DFT results

Compound; Symmetry; Case; Theory; Remark; Calculated bandgap [eV]; experiment
Ba2CdOsO6; Fm-3m; pressurized to 3 GPa; HSEsol; -; 0.00; -
Sc2InAl2N5; Immm; +3% uniaxial strain parallel to [100]; GGA-PBEsol; -; 1.34; -
hexagonal close-packed Mg; -; (11-20)-plane biaxial strain: -1.2%; DFT-LDA; -; 0.00; unstrained Mg (hex, P63/mmc): band gap 0 eV (a metal, no gap)
ordered Sc0.5Al0.5N; P3m1; +1.5% [0001] uniaxial strain, lateral dimensions fixed; HSE; -; 4.39; -
PbMg2SeTe2; Imm2; +1% uniaxial strain along [010]; r²SCAN; -; 1.57; -
TaCrMo2N4; P-6m2; -2.25% uniaxial strain parallel to [11-20]; GGA-PBEsol; -; 0.00; -
AlB2N3; P-6m2; pressurized to 6 GPa; r²SCAN; -; 0.00; -
VPtS4; P2/m; -; rSCAN; -; 0.00; -
delafossite CuInO2; R-3m; +2% biaxial strain in the (0001) plane; revPBE; doubtful: the gap is so narrow that the bands may be crossed or inverted; 0.08; -
CuYCl4; P2/m; -; HSEsol; -; 2.85; -
LiBiO2; P4mm; (100)-plane biaxial strain: +4.5%; GW (G0W0 from PBE); -; 2.05; -
luzonite-type In0.25Ga0.75As; -; -; GW (G0W0 from PBE); -; 0.87; In0.25Ga0.75As (alloy, F-43m): band gap 1.18 eV (film, strained on GaAs, optical measurement)
ordered Ge0.5Sn0.5S2; -; two-dimensional structure, lattice parameters set to GeSnSe4 values; HSE06+D3(BJ); -; 1.91; -
rutile HfO2; -; -; GGA-PBE; -; 4.05; HfO2 (phase not stated): band gap 6.0 eV
RuCoNiSi6; I4mm; -; GGA-PBE; -; 0.00; -
TiGe3O8; Immm; -; MS2; -; 2.09; -